Calculated properties

Compound	System	Theory	Remark	Shortest bond length Cu-Cu [Å]	Longest bond length Cu-Cu [Å]	Bond length Cu-C (to the adsorbate) [Å]
adsorbate-free Cu (111) facet	surface Cu atom (bonded to 9 Cu, and to C of the adsorbate; 0.1 Å above the adsorbate-free surface's top heavy atom; one of 2 alike) beside intact adsorbed tricarbonyl(1,3-cyclohexadiene)ruthenium, at a coverage of 1.14/nm²	r2SCAN+rVV10	at best metastable, as a reacted form is lower	2.52	2.59	2.01